Simulation summary

With r2SCAN+rVV10, we obtain for Pm-3m YPd3(100) on Fm-3m NiO(100) a shortest interfacial contact distance of 2.26 angstrom and a dipole potential step across the interface of -0.13 eV.

With r2SCAN+rVV10, we obtain for 1L-HfSSe/1L-MoSeTe (remark: unreliable, as it has next to no gap) an interlayer binding energy of 15.83 meV/Å^2, a d_int of 3.673 angstrom and an interlayer dipole step of 0.156 eV.

With r2SCAN meta-GGA, we obtain for Pd2Si on In2AsP(001) a γ_int of 0.75 J/m2.

With r2SCAN+rVV10, we obtain for GaPO₄(01−12) with a Co(0001) overlayer (remark: this method failed a lab check: a work of adhesion's change between two substrates) an interface separation energy of 1.24 J/m2, a work of adhesion (limited to the metal's work of cohesion) of 1.24 J/m2 and a contact angle of 121 degrees.

Calculations on Mo-terminated Mo₂B(001) with an Os(0001) overlayer with r2SCAN+rVV10 yield an interface separation energy of 5.84 J/m2, a work of adhesion (limited to the metal's work of cohesion) of 5.84 J/m2, a contact angle of 53 degrees and a metal–substrate distance of 2.26 angstrom.

Calculations on single-layer MoS₂ with an amorphous Ta₀.₉La₀.₁O₂.₄ overlayer with r2SCAN with hybrid band edges (remark: a learned potential made the glass; this method failed its lab check) yield a ΔEc (Ta₀.₉La₀.₁O₂.₄ minus MoS₂) of 1.237 eV and a ΔEv (barrier for holes from MoS₂ into Ta₀.₉La₀.₁O₂.₄) of 2.247 eV.

Calculations on cubic Y₂O₃(110) with a hexagonal Hf₂S(0001) overlayer with r2SCAN+rVV10 with HSE06 band edges (remark: this method failed a lab check: a barrier's change between two metals on one substrate) yield an n-type barrier height of 0.88 eV and a p-type barrier height of 4.80 eV.

With a dielectric-dependent hybrid + SOC, we obtain for a β-Al₀.₇₅In₀.₂₅GaO₃/β-Al₀.₂₅Ga₁.₇₅O₃ heterostructure, strained to β-Ga₂O₃ (001) (remark: this method failed a lab check: barrier for holes) a band offset VBM(β-Al₀.₇₅In₀.₂₅GaO₃) − VBM(β-Al₀.₂₅Ga₁.₇₅O₃) of -0.010 eV.

Calculations on phase III KNO₃(11-20) with a tetragonal Fe₂B(101) overlayer with r2SCAN+rVV10 with HSE06 band edges (remark: this method failed a lab check: a barrier's change between two metals on one substrate) yield an n-type barrier height of 0.82 eV and a p-type barrier height of 4.23 eV.

With HSE06 + SOC, we obtain for GaAs0.3125Sb0.6875/In0.9375Al0.0625P on InP(110) a band offset CBM(In₀.₉₃₇₅Al₀.₀₆₂₅P) − CBM(GaAs₀.₃₁₂₅Sb₀.₆₈₇₅) of -0.277 eV, a band offset VBM(GaAs₀.₃₁₂₅Sb₀.₆₈₇₅) − VBM(In₀.₉₃₇₅Al₀.₀₆₂₅P) of 1.051 eV, a theoretical Eg(GaAs₀.₃₁₂₅Sb₀.₆₈₇₅) of 0.693 eV and a theoretical Eg(In₀.₉₃₇₅Al₀.₀₆₂₅P) of 1.468 eV.

Calculations on the V₂AlC/SiGe(001) contact with r2SCAN with HSE06 band edges (remark: this method failed its lab check) yield an n-type barrier height of 0.63 eV and a p-type barrier height of 0.41 eV.

Calculations on 1L-WSi₂N₄/1L-SbI₃ with r2SCAN+rVV10 with HSE06 band edges yield a band offset CBM(WSi₂N₄) − CBM(SbI₃) of 1.091 eV.

Calculations on largely disordered CaNb on an amorphous HfO₂ substrate with r2SCAN meta-GGA (remark: a learned potential made the glass; this method failed its lab check) yield an effective work function (EWF) of 3.333 eV.

Calculations on the hexagonal Sc₅Ge₃(0001)/monoclinic Te₂O₅(100) interface with r2SCAN+rVV10 (remark: this method failed a lab check: work of separation) yield a work of separation per unit area of 5.60 J/m2.

With r2SCAN with HSE06 band edges, we obtain for MgIn on GaN(000-1) (remark: this method failed its lab check) an n-type barrier height of -0.27 eV and a p-type barrier height of 3.42 eV.

With r2SCAN with HSE06 band edges, we obtain for the V₂H/SiGe(001) contact (remark: this method failed its lab check) an n-type barrier height of 0.61 eV and a p-type barrier height of 0.42 eV.

With r2SCAN+rVV10, we obtain for CaF₂(111) with a Sc(0001) overlayer a metal–substrate distance of 2.04 angstrom.

With r2SCAN with HSE06 band edges, we obtain for NbSn2 on InGaP2(110) (remark: this method failed its lab check) an n-type barrier height of 0.90 eV and a p-type barrier height of 0.83 eV.

Calculations on the chalcopyrite MgGeAs₂(101)/tetragonal CuInSe₂(101) interface, coincidence cell 2 with r2SCAN+rVV10 yield a work of separation per unit interface area of 0.92 J/m2, a shortest interfacial contact distance of 2.30 angstrom and a potential energy step across the interfacial dipole layer of -0.31 eV.

Calculations on Fm-3m YN(100) on Fm-3m HfO2(110) with r2SCAN+rVV10 with HSE06 band edges yield a band offset VBM(YN) − VBM(HfO₂) of 1.94 eV and a band offset CBM(YN) − CBM(HfO₂) of -2.42 eV.

With r2SCAN+rVV10, we obtain for the monoclinic La₂Si₂O₇(011)/orthorhombic AlGaN₂(100) [wurtzite (11-20)] interface a work of separation per unit area of 1.51 J/m2, a shortest interfacial contact distance of 1.88 angstrom and a dipole potential step across the interface of -3.26 eV.

With r2SCAN+rVV10, we obtain for P63/mmc Nd(0001) on R-3m KErTe2(10-14) (remark: this method failed a lab check: work of separation) a work of separation per unit area of 1.09 J/m2.

With r2SCAN+rVV10, we obtain for Pca21 HfO2(210) on Fm-3m Pt(111) (remark: this method missed its lab check) a static relative permittivity of the film normal to the interface of 19.6.

Calculations on the tetragonal ZrSiS(001)/hexagonal TaS₂(0001) interface with r2SCAN+rVV10 yield a work of separation per unit area of 0.37 J/m2, a shortest interfacial contact distance of 3.25 angstrom and a contact potential Vc of -1.29 eV.